DFT results

Ag2SiS3 (Cc), -3% uniaxial strain along [010], other dimensions held by DFT (r2SCAN) -> frequency of the lowest Γ-point optical mode (negative values denote imaginary frequencies) 21.65 1/cm, average high-frequency dielectric constant 6.356, direction-averaged n(0) 2.521
CdZnSeTe (Pmm2), +3% (001) biaxial strain by DFT (r2SCAN) -> longest center-to-vertex distance in the Cd coordination polyhedron 2.814 Å, strain along the (001) plane normal -3.861 %
Sc2MnAuC (P4/mmm), P = 2 GPa by MACE-MPA-0 (machine-learned potential) (remark: not the ground state) -> frequency of the lowest Γ-point optical mode (negative values denote imaginary frequencies) 61.53 1/cm
Ba2LaNbO6 (C2/m), uniaxial strain ε = -2% along [100] by DFT (r2SCAN) -> elastic strain energy 3.257 meV atom⁻¹, stress along the uniaxial loading direction (positive for tension) -3.264 GPa
Ba2MgSi (Amm2), keeping the Ba2AlSi lattice by DFT (r2SCAN) -> calculated bandgap energy 0.0 eV
Rb2InBiI6 (R3) by DFT (r2SCAN) -> Debye characteristic temperature from elastic data 91.19 K
vacancy-ordered double perovskite rubidium hexachlorozirconate (Fm-3m) by RS-DDH -> calculated minimum vertical band gap 6.535 eV
PdSnBi2 (Cmmm) by r2SCAN-L -> ΔHf 0.0 eV per atom
K2NaP (F-43m) by DFT-PBEsol -> frequency of the lowest Γ-point optical mode (negative values denote imaginary frequencies) 100.7 1/cm, optical birefringence (extraordinary minus ordinary) 0.000
ScGeSbS4 (R3m) by rVV10 (remark: doubtful) -> electron band mass 0.92 m₀
W3SSe5 (P3m1) by rVV10 -> elastic constant C33 50.46 GPa, elastic constant C44 9.73 GPa, Poisson's ratio from the Hill-averaged bulk and shear moduli 0.268
MgRhZn (P-62m) by PET-MAD-S 1.6 (machine-learned potential) (remark: without LO-TO splitting) -> highest phonon wavenumber at q = 0 (without LO–TO splitting) 268 1/cm
Ta7NbPt4 (I4mm) by optB88-vdW (remark: doubtful: it includes the strain energy of another functional's geometry) -> formation energy referenced to the P4/nmm phases of Nb2Pt and Ta2Pt -6.271 meV atom⁻¹
BaCaAs2 (P-6m2) by SG4 -> elastic constant C44 29.15 GPa, Poisson's ratio from the Hill-averaged bulk and shear moduli 0.261, vL (polycrystal) 4.102 km/s, polycrystalline transverse sound velocity 2.332 km/s, Debye characteristic temperature from elastic data 247.4 K
Ca3Pd6Sn2Pb (C2/m) by DFT-PBEsol -> average bond length from Sn to its 6 closest atoms 2.711 Å, average bond length from Pb to its 6 closest atoms 2.769 Å
CdTiBr6 (R-3) by SevenNet-l3i5 (machine-learned potential) -> frequency of the lowest Γ-point optical mode (negative values denote imaginary frequencies) 24.42 1/cm